Simulation summary

Calculations on zirconium-doped wurtzite Al0.75Sc0.25N (6.25% of the cation sites) with 2.08% compensating cation vacancies ((0001) layer under equibiaxial strain of 0%, one Al32Sc12Zr3N48 special quasi-random cell, domain-wall-free polarity inversion through the h-BN-like layered structure) with r²SCAN+rVV10 yield an average displacement of the anions with respect to the cations of 0.962 Å and an effective charge per anion over the polarisation reversal path of -3.02 e.
With r²SCAN+rVV10, we obtain for polar o-HfO2 co-doped on the cation sublattice with Y (3.12%) and P (3.12%) (stress-free, single Hf30YPO64 special quasirandom structure, collective polarization reversal through the Pbcm intermediate with oxygen crossing the cation planes) an average displacement of the anions with respect to the cations of 0.750 Å and an effective charge per anion over the polarisation reversal path of -2.06 e.
With r²SCAN+rVV10, we obtain for polar orthorhombic (Pca21) Hf0.5Zr0.5O2 with Ce on 12.5% of the cation sites ((001) film at 0% biaxial strain, one quasi-random Hf14Zr14Ce4O64 cell, uniform polarization reversal through the tetragonal structure) an average displacement of the anions with respect to the cations of 0.534 Å and an effective charge per anion over the polarisation reversal path of -1.94 e.
With r²SCAN+rVV10, we obtain for polar orthorhombic (Pca21) ZrO2 with La on 6.25% of the cation sites and compensating vacancies on 1.56% of the O sites ((001) film at -1% biaxial strain, one quasi-random Zr30La2O63 cell, uniform polarization reversal with the polar and spacer layers swapping roles) an average displacement of the anions with respect to the cations of 0.510 Å and an effective charge per anion over the polarisation reversal path of -2.01 e.
Calculations on Ti-substituted Pca2₁ ZrO2, 12.5% of cation sites (film orientation (111), biaxial strain +2%, one Zr28Ti4O64 SQS, switching path: uniform, via Pbcm, oxygen through the cation planes) with r²SCAN+rVV10 (remark: the polar phase is strongly distorted) yield an average displacement of the anions with respect to the cations of 0.879 Å and an effective charge per anion over the polarisation reversal path of -2.04 e.
Calculations on zinc- and tin-codoped wurtzite GaN, with 25% and 25% of cation sites occupied, respectively (fully relaxed, one Ga24Zn12Sn12N48 SQS, uniform switching through the layered hexagonal (P6_3/mmc) structure) with r²SCAN+rVV10 yield an average displacement of the anions with respect to the cations of 1.308 Å and an effective charge per anion over the polarisation reversal path of -2.97 e.
Calculations on polar orthorhombic (Pca21) ZrO2 with La on 3.12% of the cation sites and V on 3.12% of the cation sites (stress-free, one quasi-random Zr30LaVO64 cell, uniform polarization reversal with the polar and spacer layers swapping roles) with r²SCAN+rVV10 yield an average displacement of the anions with respect to the cations of 0.519 Å and an effective charge per anion over the polarisation reversal path of -1.95 e.
With r²SCAN+rVV10, we obtain for magnesium- and silicon-codoped wurtzite Al0.75Sc0.25N, with 8.33% and 8.33% of cation sites occupied, respectively (fully relaxed, one Al28Sc12Si4Mg4N48 SQS, uniform switching through the layered hexagonal (P6_3/mmc) structure) an average displacement of the anions with respect to the cations of 1.067 Å and an effective charge per anion over the polarisation reversal path of -3.03 e.
With r²SCAN+rVV10, we obtain for polar orthorhombic (Pca21) HfO2 with In on 6.25% of the cation sites and compensating vacancies on 1.56% of the O sites ((111)-oriented film at 0% epitaxial strain, biaxial, one Hf30In2O63 special quasirandom structure, uniform switching in which polar layers become spacers and vice versa) an average displacement of the anions with respect to the cations of 0.546 Å and an effective charge per anion over the polarisation reversal path of -1.94 e.
Calculations on polar orthorhombic ZrO2 whose cation sites are 3.12% Y and 3.12% Gd, with 1.56% of the O sites vacant to compensate (stress-free, single Zr30YGdO63 special quasirandom structure, collective polarization reversal through the Pbcm intermediate with oxygen crossing the cation planes) with r²SCAN+rVV10 yield an average displacement of the anions with respect to the cations of 0.717 Å and an effective charge per anion over the polarisation reversal path of -2.01 e.
With r²SCAN+rVV10, we obtain for polar o-HfO2 co-doped on the cation sublattice with Sc (6.25%) and W (3.12%) (stress-free cell, one SQS of composition Hf29Sc2WO64, uniform +P to -P reversal, polar ↔ spacer layers) an average displacement of the anions with respect to the cations of 0.568 Å and an effective charge per anion over the polarisation reversal path of -1.95 e.
With r²SCAN+rVV10, we obtain for polar orthorhombic (Pca21) HfO2 with Nd on 6.25% of the cation sites and compensating vacancies on 1.56% of the O sites ((111) film at +2% biaxial strain, one quasi-random Hf30Nd2O63 cell, uniform polarization reversal with the polar and spacer layers swapping roles) an average displacement of the anions with respect to the cations of 0.458 Å and an effective charge per anion over the polarisation reversal path of -1.94 e.
Calculations on polar o-ZrO2 co-doped on the cation sublattice with Sr (3.12%) and W (3.12%) (stress-free, single Zr30SrWO64 special quasirandom structure, collective polarization reversal through the Pbcm intermediate with oxygen crossing the cation planes) with r²SCAN+rVV10 yield an average displacement of the anions with respect to the cations of 0.707 Å and an effective charge per anion over the polarisation reversal path of -2.03 e.
With r²SCAN+rVV10, we obtain for polar orthorhombic (Pca21) HfO2 with N on 1.56% of the anion sites and H on 1.56% of the anion sites (stress-free, Hf32O62NH cell, uniform polarization reversal with the polar and spacer layers swapping roles) an average displacement of the anions with respect to the cations of 0.571 Å and an effective charge per anion over the polarisation reversal path of -1.95 e.
With r²SCAN+rVV10, we obtain for polar o-HfO2 co-doped on the cation sublattice with Y (6.25%) and Nb (6.25%) (uniform switching through the tetragonal structure, (001) film, ε_biax = -2%, one quasirandom Hf28Y2Nb2O64 cell) an average displacement of the anions with respect to the cations of 0.599 Å and an effective charge per anion over the polarisation reversal path of -2.03 e.
With r²SCAN+rVV10, we obtain for polar o-HfO2 co-doped on the cation sublattice with Y (6.25%) and Ta (6.25%) (film orientation (001), biaxial strain 0%, one Hf28Y2Ta2O64 SQS, switching path: uniform, via Pbcm, oxygen through the cation planes) an average displacement of the anions with respect to the cations of 0.695 Å and an effective charge per anion over the polarisation reversal path of -2.04 e.